Simulation summary

## Li3MgTaO5 (P-1)
DFT (r2SCAN) results
density: 5.43 g/cm³
energy above competing phases: 20 meV/atom
cohesive energy: 5.60 eV/atom

## M-type GdTaO4
DFT (r2SCAN) results
density: 8.81 g/cm³
energy above competing phases: -58 meV/atom
cohesive energy: 7.40 eV/atom